DFT results

Task: estimate the r²SCAN result for Ag5Sn3 (space group Cmcm).
Answer: interband imaginary permittivity ε″ at 3 eV 8.8 and interband imaginary permittivity ε″ at 5 eV 3.8

Task: estimate the r²SCAN result for Yb₂C₃ (space group I4̄3d) (remark: metallic, and in good metals electrons carry most of the heat).
Answer: K/G 1.51, longitudinal sound velocity v_L 4.39 km s⁻¹, transverse speed of sound 2.60 km s⁻¹, mean acoustic wave velocity 2.88 km s⁻¹, Debye temperature T_D 360 K and minimum lattice thermal conductivity κ_min 0.94 W/mK

Task: estimate the r2SCAN+rVV10 result for GaTh5Se4 (space group I4/m).
Answer: calculated E_g (with SOC) 0.00 eV

Q: What does r²SCAN give for AgHgRhF₆ (space group P3̄1c)?
A: The electric field gradient V_zz at Ag is 3.19 ×10²¹ V/m², the η_Q(Ag) is 0.00, the electric field gradient V_zz at Rh is -3.28 ×10²¹ V/m², the η_Q(Rh) is 0.00, the electric field gradient V_zz at F is 12.3 ×10²¹ V/m² and the η_Q(F) is 0.93.